Simulation summary

Compound, System, Functional, Mean polar off-site displacement of the anion sublattice from fluorite [Å]
"polar o-phase Hf0.5Zr0.5O2 (Pca21, No. 29) with Se at an anion-site fraction of 3.12%", "zero stress, one Hf16Zr16O62Se2 special quasirandom structure (SQS)", r2SCAN+rVV10, 0.343